First-principles data

| Compound | Space group | Case | Theory | Result | experimental value |
|---|---|---|---|---|---|
| trigonal ordered In0.5Al0.5P | P3m1, trigonal | - | SCAN | harmonic average of the effective mass of holes over crystal directions 0.329 mₑ | - |
| trigonal Ga2AlN3 | P3m1, trigonal | +1% biaxial strain in the (0001) plane | PBEsol | harmonic average of the effective mass of holes over crystal directions 0.440 mₑ; arithmetic mean of the Voigt and Reuss shear moduli 108.5 GPa; aggregate Young's modulus Y (VRH) 271.2 GPa; c11 355.8 GPa; c12 104.5 GPa | - |
| cubic NaLi2Bi | Fm-3m, cubic | on the lattice of NaLi2Sb | LDA | harmonic average of the effective mass of holes over crystal directions 0.154 mₑ | - |
| cubic AlB3N4 | P-43m, cubic | - | MS2 | harmonic average of the effective mass of holes over crystal directions 0.653 mₑ | - |
| β-cristobalite silicon dioxide | I-42d, tetragonal | -1% uniaxial strain along [001] | PBE | harmonic average of the effective mass of holes over crystal directions 3.240 mₑ | - |
| tetragonal ordered Ga0.5Al0.5P | P-4m2, tetragonal | +2% biaxial strain in the (001) plane, other dimensions held | WC | harmonic average of the effective mass of holes over crystal directions 0.283 mₑ; elastic strain energy 9.390 meV/atom; mean biaxial stress (tension positive) 3.498 GPa | - |
| ZnTe | F-43m | -1% biaxial strain in the (001) plane | LDA | harmonic average of the effective mass of holes over crystal directions 0.182 mₑ; elastic strain energy 1.268 meV/atom; mean biaxial stress (tension positive) -0.751 GPa | unstrained ZnTe (F-43m): hole mass 0.65 m_e (298 K) |
| cubic boron arsenide | - | +2% biaxial strain in the (001) plane | PBE | harmonic average of the effective mass of holes over crystal directions 0.218 mₑ; elastic strain energy 9.445 meV/atom; mean biaxial stress (tension positive) 5.590 GPa | - |